DFT results

amorphous HfO2 film surface with an areal OH density of 6.7/nm², reaction O-H* + Hf(OiPr)4 → O-Hf(OiPr)3* + iPrOH (Hf(OiPr)4 = tetraisopropoxohafnium) at a full inhibitor layer of (dimethylamino)trimethylsilane (bound by SiMe3(NMe2) + H* → SiC3H9* + C2H7N; 2.5 per nm²), 1.19 nm² cell, gas at 10 Pa
functional: transition-state theory on HSE06-D3(BJ)//r2SCAN+rVV10
remark: not checked against measurements; a surface atom is drawn up, over an unknown barrier; crowded by its periodic images; from a constrained structure, not a true saddle; one patch of a glass that a learned potential made; the top may be a constrained point on the way into the layer; with estimated vibrations
activation energy for reaction out of the adsorbed state from the Arrhenius equation at 250 °C: 1.29 eV
log10 of the first-order rate constant for reaction of the adsorbed species, in s⁻¹, at 250 °C: -0.8

TiN(111), with a full layer of O in the places of the next N, and H on one O in three, reaction C6H11O* + H* → C6H12O at a full inhibitor layer of 3-hexyne (bound by hexyne + H* → C6H11*; 3.1 per nm²), 1.62 nm² cell
functional: r2SCAN+rVV10
H–O separation at the saddle point for the bond that forms: 1.16 Å
d_TS(O–H) of the bond cleaved in the reaction: 1.31 Å
smallest of the 3 scissile oxygen–titanium bond distances at the transition state: 2.26 Å
longest of the 3 scissile O–Ti bond lengths in the TS geometry: 2.92 Å
lower bound on ν_imag of the transition state: 933 cm-1
ZPE contribution to the barrier height: -0.12 eV

clean W(110), Mo(CO)6 adsorbed on a full inhibitor layer of trimethoxy(phenyl)silane (bound by SiPh(OMe)3 → SiC9H13O3* + ½ H2; 1.3 per nm²), 1.48 nm² cell
functional: transition-state theory on r2SCAN+rVV10
remark: not checked against measurements; with estimated vibrations
log10 of the prefactor of molecular desorption in s⁻¹ at 250 °C: 19.5

clean Ru(0001), reaction Ru(EtCp)2 → C14H17Ru* + H* (by C-H scission; Ru(EtCp)2 = bis(ethylcyclopentadienyl)ruthenium) at a full inhibitor layer of (dimethylamino)dimethyl(3,3,3-trifluoropropyl)silane (bound by SiMe2(C2H4CF3)(NMe2) → SiC7H15NF3* + ½ H2; 1.9 per nm²), less one molecule per cell,, 1.57 nm² cell
functional: r2SCAN+rVV10
remark: not checked against measurements
reaction energy from the separated reactants to the adsorbed products: -1.61 eV